Computed values

Task: estimate the DFT (PBEsol) result for α-BeO ([1-100] axis strained by +2%, remaining dimensions unchanged).
Answer: static dielectric constant κ 7.3
Experimentally, unstrained BeO (P63mc) has a static permittivity of 6.6 (microwave).

Task: estimate the DFT (PBEsol) result for Ga2Se2Te (I41md) (+3% biaxial strain in the (100) plane).
Answer: static dielectric constant κ 9.8